First-principles data

When orthorhombic KRb3NiHgO4 (Amm2, No. 38) is calculated with PBE, the mass per unit volume is 4.290 g cm⁻³, the average nearest-neighbor distance ⟨d_NN⟩ is 2.235 Å, the length of lattice vector a is 5.915 Å, the cell parameter along the b axis is 5.897 Å, the c-axis length is 13.73 Å and the mean Ni–neighbor distance (2 nearest neighbors) is 1.699 Å.
When monoclinic InGa3Al2As2Sb4 (C2, No. 5) is calculated with r²SCAN, the mass per unit volume is 6.206 g cm⁻³, the average nearest-neighbor distance ⟨d_NN⟩ is 2.717 Å, the length of lattice vector a is 7.601 Å, the cell parameter along the b axis is 22.92 Å, the c-axis length is 3.118 Å and the conventional unit-cell parameter β is 90.08 deg.
We ran PBE+D3(BJ) on trigonal WMoSe3S (P3m1, No. 156) and found that its mass per unit volume is 7.934 g cm⁻³, its average nearest-neighbor distance ⟨d_NN⟩ is 2.491 Å, its length of lattice vector a is 3.247 Å, its c-axis length is 12.58 Å, its mean Se–neighbor distance (3 nearest neighbors) is 2.530 Å and its mean S–neighbor distance (3 nearest neighbors) is 2.412 Å.
When orthorhombic Sn3SiGe2C2 (Cmm2, No. 35) is calculated with PBE, the mass per unit volume is 5.634 g cm⁻³, the average nearest-neighbor distance ⟨d_NN⟩ is 2.182 Å, the length of lattice vector a is 6.933 Å, the cell parameter along the b axis is 8.155 Å, the c-axis length is 5.771 Å and the mean Ge–neighbor distance (4 nearest neighbors) is 2.624 Å.
When monoclinic Pb9Cd3Se4S2Te6 (C2/m, No. 12) is calculated with r²SCAN, the mass per unit volume is 7.743 g cm⁻³, the average nearest-neighbor distance ⟨d_NN⟩ is 3.037 Å, the length of lattice vector a is 7.617 Å, the cell parameter along the b axis is 13.19 Å, the c-axis length is 14.51 Å and the conventional unit-cell parameter β is 100.1 deg.
We ran r2SCAN+D3(BJ) on monoclinic Th2SeS5 (Pm, No. 6) and found that its mass per unit volume is 5.540 g cm⁻³, its average nearest-neighbor distance ⟨d_NN⟩ is 2.506 Å, its length of lattice vector a is 5.455 Å, its cell parameter along the b axis is 4.170 Å, its c-axis length is 9.359 Å and its conventional unit-cell parameter β is 98.03 deg.
We ran PBE on monoclinic Cd3Al2SnO8 (Cm, No. 8) and found that its mass per unit volume is 5.928 g cm⁻³, its average nearest-neighbor distance ⟨d_NN⟩ is 2.002 Å, its length of lattice vector a is 18.29 Å, its cell parameter along the b axis is 3.336 Å, its c-axis length is 5.904 Å and its conventional unit-cell parameter β is 97.13 deg.
When orthorhombic BaSrZr2O6 (Imm2, No. 44) is calculated with PBEsol, the mass per unit volume is 5.896 g cm⁻³, the average nearest-neighbor distance ⟨d_NN⟩ is 2.190 Å and the mean Zr–neighbor distance (6 nearest neighbors) is 2.095 Å.